Computed values

Calculations on Y2GaAl in P4/mmm with optB88-vdW yield a formation energy per atom of -0.5 eV per atom. Calculations on orthorhombic Ta2Pb in Cmcm, #63 with MACE-MPA-0 (machine-learned potential) yield a formation energy per atom of 0.4 eV per atom.